Calculated properties

Compound; Case; Theory; Remark; Energy of the initial state with respect to a lone neutral passivated site and a free H₂ molecule [eV]; E_FS relative to isolated neutral passivated site + H₂(g) [eV]
near-interface N dangling bond back-bonded to three Ga for Si₃N₄ on polar GaN faces; 0.8 Å into the GaN from interface 2, the N face, (000-1), of GaN against Si3N4, total charge 0, reaction: N-H + H′2 → N-H′ + HH′; HISS; "one path at one site in one model; not checked against measurements"; 0.14; 0.14